Within HSE06, HfO2 (hafnium oxide) [Pmn21] is found to have a calculated bandgap of 5.47 eV. Experimentally, HfO2 (monoclinic, P21/c) has a band gap of 6.0 eV (approximate).
CaO6PbSrZr [R3] (uniaxially strained by +0.8% along [1-100]) was studied in HSEsol+SOC, where its calculated bandgap equals 3.85 eV.